DFT results

MoSiC2 (P63mc); LDA; D(E) averaged from about 0.4 eV below to about 0.4 eV above EF 0.508 states/eV per atom
TaWSe2Te2 (No. 156), neutral Te self-interstitial (Te_i), relative to the pure elements, supercell of 24 atoms; PET-OMAD-S (machine-learned potential) (remark: doubtful: it includes the strain energy of another functional's geometry); energy of formation 2.56 eV